[r2SCAN] Co2PtV [I-4m2]: V/N = 12.4 Å3/atom
[r2SCAN] C5HfMo4 [R-3m]: V/N = 10.7 Å3/atom
[r2SCAN] HfTi8PbSi2C6 [P3m1]: V/N = 12.9 Å3/atom
[r2SCAN+U] Lu2O5V [P212121]: V/N = 12.1 Å3/atom